Calculated properties

MgHgS2 (Pmc21) / AK13 / ⟨ε_∞⟩ 4.679 / n_∞ (orientational average) 2.163